Q: What does PBEsol ΔSCF on r2SCAN+rVV10 geometries give for a Cl atom (in Cl3Zr; bonded to Zr; one of 2 alike) of the adsorbed product of the step O-H* + ZrCl4 → O-ZrCl3* + HCl on amorphous HfO2 with 6.7 OH per nm² (coverage 0.84 per nm²) (remark: its lab check passed, but had no case like this; one small patch, and a learned potential made the glass; the product may have lower forms)?
A: The E<sub>B</sub>(Cl 2p3/2) (adsorbate-free surface E<sub>vac</sub> = 0, calibrated to one experimental line) is 203.05 eV.

Task: estimate the DD-PBE0 on HSE06 geometries result for the N<sub>O</sub>–Y<sub>Zr</sub> pair in zircon (ZrSiO<sub>4</sub>) (charge 0, spin 1, about Cs symmetry, nucleus: O with 1 Si at 1.63 Å and 2 Zr at 2.15 to 2.30 Å, 2.6 Å from the atom with the most spin, mean of 2 alike).
Answer: a<sub>iso</sub>(¹⁷O) -8.33 MHz, A<sub>dip</sub>(¹⁷O) (A∥ = A<sub>iso</sub> + 2A_dip) -5.62 MHz, ¹⁷O nuclear quadrupole coupling e²Qq/h -2.46 MHz and atomic spin population (Voronoi partitioning) 0.060 electrons

Task: estimate the r2SCAN+rVV10 on rescaled r2SCAN geometries result for fluorine trapped by the molybdenum vacancy in MoN (space group Pnma) (remark: not checked against measurements).
Answer: common logarithm of the vacancy content per matrix atom that puts half of the F in F–vacancy complexes at 100 °C -29.3, common logarithm of the vacancy content per matrix atom that puts half of the F in F–vacancy complexes at 400 °C -16.5 and common logarithm of the vacancy content per matrix atom that puts half of the F in F–vacancy complexes at 800 °C -10.5

Q: What does DFT (r2SCAN) give for the Be<sub>Ga</sub>–V<sub>As</sub> pair in CuAu-I ordered InGaAs<sub>2</sub> (In/Ga ordered on alternating (001) planes (real alloy mostly random), charge state 0, Cs symmetry)?
A: The mean Be–As distance over 3 neighbors of the defect Be atom in a 64-site cell with one k-point is 2.236 Å and the total magnetic moment (spin contribution) is 0 Bohr magnetons.

Task: estimate the ωB97M-V/SMD//B3LYP-D4 result for the reaction SiF<sub>3</sub>-OSn(OH)<sub>3</sub> + H<sub>3</sub>PO<sub>4</sub> (aqueous Si–O cleavage, Sn silicate cluster model) (1 M etchant, 3 more waters treated explicitly, associative channel) (remark: this method missed its lab check; the change with temperature is unreliable; the metal has fewer neighbors than in many solids, so may react far more easily than its film; the metal may hold too few waters; forms with a further bridge, which can be much lower, were left out).
Answer: free energy of activation ΔG<sub>act</sub> (80 °C, max. rise from reactants or any prior minimum) 36.6 kJ/mol, log₁₀(k<sub>TST</sub>/s⁻¹) per bond (80 °C, [etchant] = 1 M) 7.5, free energy of activation ΔG<sub>act</sub> (160 °C, max. rise from reactants or any prior minimum) 38.6 kJ/mol and log₁₀(k<sub>TST</sub>/s⁻¹) per bond (160 °C, [etchant] = 1 M) 8.3

Task: estimate the DFT (r2SCAN) result for an O atom (bonded to 1 In and 2 Ga; 2.77 Å from the defect) at interstitial H (charge -1; as H on metal; nearest metals Ga at 1.5 Å, Ga at 2.6 Å, Ga at 2.6 Å, In at 2.9 Å and Zn at 3.2 Å) in amorphous In-Ga-Zn-O (In:Ga:Zn = 1:4:1) (remark: such values missed their lab check; a learned potential made the glass; usually not the lowest form at this charge; includes a lasting rearrangement of the glass).
Answer: ¹⁷O quadrupole coupling constant (C_Q) 3.54 MHz and quadrupolar asymmetry parameter η<sub>Q</sub> 0.43

Q: What does HSE06 on r2SCAN geometries give for an O atom (bonded to 3 In at 2.08 to 2.13 Å) in amorphous oxide of In and Zn in the atomic ratio 1:1 (pristine structure from quench run 6) (remark: such values missed their lab check; a learned potential made the glass)?
A: The ¹⁷O quadrupole coupling constant (C_Q) is 5.55 MHz.

Task: estimate the DFT (PBEsol) result for antipolar orthorhombic (Pbca) Hf0.5Zr0.5O2 with Se on 1.56% of the anion sites (zero external stress, random alloy modelled by one Hf<sub>16</sub>Zr<sub>16</sub>O<sub>63</sub>Se SQS) (remark: not checked against measurements).
Answer: ΔE relative to the polar Pca2_1 phase -14.4 meV per formula unit

Q: What does harmonic transition-state theory on optB88-vdW//rev-vdW-DF2 give for the reaction O2* → 2 O* on Si-terminated tetragonal WSi2(112) precovered with 12.9 O per nm² (1.24 nm² cell) (remark: the same calculation in rev-vdW-DF2 missed its lab check on clean surfaces' barriers; the surface itself rearranges; the layer rearranges into a higher form than its reference, and a lower one may exist; may include a further rebuilding of the surface; any barrier to entering the layer is left out)?
A: The log10 γ (reaction probability per gas-phase collision with the surface, no blocking by the layer, 300 °C) is 0.0.

Q: What does HSE06 + one-dimensional multiphonon theory give for a vanadium-for-B substitution in c-BN (N↑ − N↓ equivalent to 2 μB at q = 0 and 3 μB at q = -1) (remark: such values missed their lab check badly, and real capture can be far faster)?
A: The electron trapping cross-section at room temperature, direct multiphonon mechanism, trap charge 0 before capture is 2.9e-14 cm², the electron trapping cross-section at 150 K, direct multiphonon mechanism, trap charge 0 before capture is 4.2e-14 cm², the electron trapping cross-section at 450 K, direct multiphonon mechanism, trap charge 0 before capture is 2.2e-14 cm², the nonradiative electron capture coefficient at room temperature, direct multiphonon emission, for a center initially in charge state 0 is 5.2e-07 cm³/s and the local Arrhenius activation energy of the electron-capture cross-section σ<sub>n</sub> at about 300 K, trap charge 0 before capture is -0.02 eV.

Q: What does r2SCAN+rVV10 give for the reaction La(acnac)* + Cl* + Hacnac(g) → La(acnac)2* + HCl(g) (acnac = 4-iminopent-2-en-2-olate) at a top La atom (originally bonded to 8 Cl) on LaCl<sub>3</sub>(10-10) surface (A = 1.96 nm² per surface cell) (remark: not checked against measurements)?
A: The ligand uptake energy (negative = exothermic) is 0.04 eV.

Q: What does DFT (PBEsol) give for the band of the umbrella of CH3 bonded to Si (3 modes per cell) at the reacting site before the step O-SiMe3* + AlMe2(OiPr) → O-AlMe(OiPr)* + SiMe4 (earlier: SiMe3(NMe2) binds at O-H and loses NMe2 as HNMe2) on low-cristobalite SiO<sub>2</sub>(101) (single-silanol coverage: 4.9 nm⁻²) (A<sub>cell</sub> = 1.6 nm²) (remark: such values missed their lab check in r2SCAN+rVV10)?
A: The intensity-weighted ⟨ν̃_harm⟩ is 1216 1/cm.

Q: What does ωB97X-D3(BJ) give for the reactant complex of the gas-phase abstraction W((CH3)3CN)2(N(CH3)2)2 + OH → W(CH3C(CH2)(CH3)N)((CH3)3CN)(N(CH3)2)2 + H2O (spin doublet)?
A: The ΔS(298 K, 1 bar) relative to separated reactants is -146.6 J/(mol K), the d(W–O) of the additional bond between the reactants is 1.99 Å, the W-O Mayer bond order (extra bond between the reactants) is 0.97, the net Hirshfeld charge on the first reactant moiety is 0.23 e and the N<sub>α</sub> − N<sub>β</sub> on the first reactant fragment is 0.98.

Q: What does HSEsol give for the F<sub>O</sub>–Sc<sub>Hf</sub> pair in HfZrO<sub>4</sub> (space group Pc) (ordered alloy, lowest-energy configuration for each charge state) (remark: not checked against measurements)?
A: The min eig(P<sub>ij</sub>), elastic dipole tensor, q = -2, E<sub>F</sub> − E<sub>VBM</sub> = 0 (positive for expansion) is -1.6 eV, the intermediate principal value of the elastic dipole tensor (positive = expansive) for charge state -2, Fermi level at the VBM is 8.6 eV and the largest principal elastic dipole component, q = -2, Fermi level referenced to and set at the VBM (positive sign for lattice dilation) is 17.0 eV.

Q: What does HSE06 ΔSCF on HSE06+D3(BJ) geometries give for an S atom (bonded to 3 Mo at 2.38 to 2.39 Å; 3.1 Å from the defect's centre; 1.6 Å into the monolayer MoS2 from the interface) at S on O's site (charge 0; 1.0 Å into the amorphous Al2O3 from the interface) in a stack of monolayer MoS<sub>2</sub> capped with amorphous Al<sub>2</sub>O<sub>3</sub> (remark: atoms' shifts narrowly missed their lab check; one small model of the interface)?
A: The S 2p core-level shift (CLS) referenced to the same atom in the defect-free cell is -0.08 eV.

Q: What does PBE0-D3(BJ)/SMD//B3LYP-D4 with 12 explicit outer waters give for the formation of the neutral complex [Ba(C<sub>2</sub>H<sub>6</sub>O<sub>7</sub>P<sub>2</sub>)(H<sub>2</sub>O)<sub>7</sub>] from [Ba(H<sub>2</sub>O)<sub>9</sub>]²⁺ and C<sub>2</sub>H<sub>6</sub>O<sub>7</sub>P<sub>2</sub>²⁻ with release of 2 H<sub>2</sub>O in aqueous solution (ligand, in any protonation state: 1-hydroxyethane-1,1-diphosphonate) (remark: the same calculation in ωB97M-V/SMD missed its lab check; the method's mean absolute error on like measurements is 3.3 log units)?
A: The log10 of the association constant at 25 °C is 3.8.

Task: estimate the r2SCAN ΔSCF on r2SCAN+rVV10 geometries result for a C atom (in C2H5S; bonded to 3 H and C) of reacted EtSH (split into C2H5S (on C) and H (on C)) on clean diamond(100) in the symmetric-dimer (2×1) structure (at a coverage of 0.99/nm²) (remark: not checked against measurements; other products may be lower).
Answer: E<sub>b</sub>(C 1s) − E<sub>b</sub>(1s of C bonded to 3 H and C in gaseous EtSH) -0.56 eV, initial-state part of the C 1s shift (relative to C bonded to 3 H and C in gaseous EtSH) 0.73 eV and final-state (screening) part of the C 1s shift (relative to C bonded to 3 H and C in gaseous EtSH) -1.29 eV

Task: estimate the harmonic transition-state theory on RPBE//rev-vdW-DF2 result for the reaction Ti(CH<sub>3</sub>CH(CH<sub>3</sub>)O)3* → Ti(CH<sub>3</sub>CH(CH<sub>3</sub>)O)2* + CH<sub>3</sub>CH(CH<sub>3</sub>)O* on Si/Ti-terminated Ti<sub>5</sub>Si<sub>3</sub>(0001) (remark: the program warned about an electronic state).
Answer: base-10 logarithm of the forward reaction rate constant in s⁻¹ at 200 °C 7.9, base-10 logarithm of the forward reaction rate constant in s⁻¹ at 300 °C 8.9, base-10 logarithm of the forward reaction rate constant in s⁻¹ at 400 °C 9.5 and log10 of the reverse rate constant in s⁻¹ at 300 °C, per site at unit coverages 3.3

Q: What does PBEsol + Landauer transport give for Mg at the Σ19 (331)[1-10] symmetric tilt CSL boundary in fcc Al (on Al sites, solute coverage 5.75 atoms/nm²) (remark: the same calculation in r2SCAN missed its lab check on pure metals' clean boundaries; may not be converged)?
A: The solute-induced increase in specific grain boundary resistance is 0.128 fΩ m², the area-normalized resistance is 0.466 fΩ m², the mean electron reflectivity is 40.4 % and the ballistic Landauer conductance per unit area is 0.8667 ×10¹⁵ S/m².

Task: estimate the DFT (r2SCAN) result for Y impurity in RuTi (space group Pm-3m) (chemical potentials bounded by the elemental phases or spontaneous vacancy formation, competing compounds not considered) (remark: this method missed its lab check; this route is in doubt).
Answer: equilibrium E<sub>a</sub> for Ti-vacancy-assisted diffusion from the ground-state site, Ru-rich 4.57 eV and activation energy for Ti-vacancy-mediated diffusion at equilibrium under Ti-rich conditions, referenced to the most stable site 6.27 eV

Q: What does ωB97X-D3(BJ) give for the GeCl(CH<sub>3</sub>)<sub>3</sub>···Al(CH<sub>3</sub>)<sub>2</sub>Cl product complex formed by gas-phase ligand exchange between GeCl<sub>2</sub>(CH<sub>3</sub>)<sub>2</sub> and Al(CH<sub>3</sub>)<sub>3</sub> (spin-zero state)?
A: The interatomic distance R(Ge-Cl) for the bond cleaved during the reaction is 3.77 Å, the Mayer bond order (MBO) of the Ge–Cl bond cleaved during the reaction is 0.03, the interatomic distance R(Al-C) for the bond cleaved during the reaction is 3.94 Å, the Mayer bond order (MBO) of the Al–C bond cleaved during the reaction is 0.00, the separation of the germanium and carbon atoms between which the reaction forms a bond is 1.93 Å and the Ge-C Mayer bond order (bond formed by the reaction) is 1.10.

Task: estimate the DFT (r2SCAN) result for ZrO<sub>2</sub> (space group P2<sub>1</sub>/c) (tensile loading ∥ [001], lateral and shear stresses relaxed, baddeleyite structure, a < b < c, monoclinic angle β = 99°) (remark: not checked against measurements; the functionals may not fail in the same way; the crystal gives way abruptly).
Answer: engineering strain corresponding to the ideal tensile strength 8.1 %

Q: What does ωB97X-D3(BJ) give for gaseous InCl2(iPr-amd)⁻ (doublet, anion of: dichloro(N,N'-diisopropylacetamidinato)indium)?
A: The minimum In–Cl distance between central atom and ligand is 2.466 Å, the center-to-ligand d<sub>max</sub>(In–Cl) is 2.530 Å, the minimum In–N distance between central atom and ligand is 2.235 Å, the center-to-ligand d<sub>max</sub>(In–N) is 2.416 Å, the Cl–In–Cl interatomic angle is 108 deg and the smallest angle subtended at indium by its chlorine and nitrogen neighbours is 96 deg.

Q: What does hybrid DFT (HSE06) give for the C<sub>Al</sub>–H<sub>i</sub> pair in sapphire (Al<sub>2</sub>O<sub>3</sub>) (lowest formation energy configuration for each q) (remark: depends on the cell's size; not checked against measurements)?
A: The CTL (+2/0) referenced to the valence band edge, cell volume changed hydrostatically by -1.5% is 3.356 eV, the CTL (+2/0) referenced to the valence band edge, cell volume changed hydrostatically by +1.5% is 3.490 eV, the defect level E(+2/0) − E<sub>v</sub>, (001) biaxial strain of -2% is 3.223 eV, the defect level E(+2/0) − E<sub>v</sub>, (001) biaxial strain of +2% is 3.405 eV, the thermodynamic transition level (+2/0) relative to the valence band maximum, uniaxial stress along [100] giving -1% strain, energetically preferred orientation is 3.392 eV and the thermodynamic transition level (+2/0) relative to the valence band maximum, uniaxial stress along [100] giving +1% strain, energetically preferred orientation is 3.425 eV.

Task: estimate the DFT (PBEsol) result for the band of the C-C stretch of CH bonded to two C and two Ru (mixed with the Ru-C stretch of C bonded to two C and four Ru; bend of CH bonded to two C and two Ru; the lower in wavenumber of 2 such; one mode per cell) at the reacting site after the step RuCp2 → C10H9Ru* + H* (RuCp2 dissociates at a C-H bond of a ring) on bare Ru(0001) (1.0 nm² cell) (remark: such values missed their lab check in r2SCAN+rVV10; the product may have lower forms).
Answer: harm. freq. 908 1/cm

Task: estimate the ωB97M-V/SMD//B3LYP-D4 result for the first intermediate in the aqueous cleavage of the Si-N bond of Si(OSiH3)3-NHSiH3 (a cluster model of silicon oxynitride) by F⁻ with NH4⁺ (3 further explicit waters, etchant at 1 mol/L, its parts already together, associative path; at this point: adduct).
Answer: Si-N WBO (bond to leaving group) 0.73, partial charge on the central Si from IAO population analysis 1.84 e, leaving-nitrogen IAO charge -1.16 e and Wiberg bond order (WBO) of the new silicon–fluorine bond 0.42

Q: What does PBEsol on rescaled r2SCAN geometries give for an unsupported 1.25-nm-thick nanosheet with (110) faces, made of PtAl<sub>2</sub> (space group Fm-3m) (6-layer slab at 300 K, current in the [001] direction) (remark: not checked against measurements)?
A: The conductance per unit width in the ballistic limit is 12.3 G₀/nm, the G<sub>ballistic</sub>/A is 0.763 ×10¹⁵ S/m², the ballistic conductance per unit area normalised by its bulk value is 0.828 and the CRTA conductivity divided by the bulk value at identical τ is 0.640.

Q: What does RPBE//rev-vdW-DF2 give for ScCp2Cl adsorbed on Al/Sc-terminated Al3Sc(111) precovered with 6.9 CH3 per nm² (lateral cell area: 2.03 nm²) (remark: the same calculation in rev-vdW-DF2 missed its lab check on clean surfaces)?
A: The ΔE<sub>ads</sub> (negative for stable adsorption) is 0.53 eV.

Task: estimate the RPBE result for diffusion of the interstitial H along the coincidence interface of C54 TiSi2(001) with N-terminated wurtzite AlN(000-1) (matched at 4:9 surface cells, rotated by 0.1°, AlN strained by 2.5% and 1.9%, with a the shortest axis and c the longest) (remark: the same calculation in r2SCAN missed its lab check; an idealized interface; some host atoms leave their sites in the lowest form).
Answer: migration barrier E<sub>m</sub>, [110] direction 0.87 eV, activation energy for in-plane migration normal to [110] 0.92 eV, lowest-direction migration energy relative to bulk 0.49 eV and migration barrier in the easiest direction minus the bulk's, plus the segregation energy -0.26 eV

Q: What does DFT (r2SCAN) give for an O atom (bonded to 1 In and 3 Zn; 3.33 Å from the defect) at an O vacancy holding one H (charge +1; as H on metal; the missing O was bonded to 2 In and 1 Zn; nearest metals Zn at 1.8 Å, In at 2.0 Å, In at 2.3 Å, In at 3.2 Å and Zn at 3.5 Å) in amorphous In-Zn oxide (In:Zn = 1:2) (remark: not checked against measurements; a learned potential made the glass; without the cell's charged background, about 0.2 eV higher per unit of positive charge; with the core hole its sign may differ)?
A: The initial-state ΔBE(O 1s) vs. the O mean in the defect-free film is 0.50 eV and the defect-induced initial-state shift in the O 1s binding energy of the same atom is 0.34 eV.

Task: estimate the transition-state theory on r2SCAN+rVV10 result for the ligand transfer F* + Hacac → acac* + HF, which hands acac to a top Si atom (originally bonded to 3 N and 1 F) on β-Si3N4(0001) with 6.0 F and 6.0 NH per nm² (1.50 nm² cell) (remark: this method missed its lab check on barriers).
Answer: log10 of the unimolecular rate constant in s⁻¹ at 150 °C, adsorbed state to transition state -10.4, log10 of the unimolecular rate constant in s⁻¹ at 250 °C, adsorbed state to transition state -6.0 and log10 of the unimolecular rate constant in s⁻¹ at 350 °C, adsorbed state to transition state -3.0

Task: estimate the HISS result for the As<sub>Si</sub>–Cl<sub>C</sub> pair in 4H-SiC (space group P6<sub>3</sub>mc) (hk configuration, Si(h) and C(k) sites, total magnetic moment 1 μ_B for q = +3 and 0 μ_B for q = +2) (remark: the pair isn't bound at some charges; such values missed their lab check).
Answer: vertical emission energy for radiative capture of an electron by the defect in charge state +3 1.93 eV, vertical optical transition energy for electron ionization at q = +2 3.09 eV, vertical photoluminescence energy for hole capture at charge +2 0.59 eV and optical ionization energy (vertical) for hole detrapping from charge +3 1.75 eV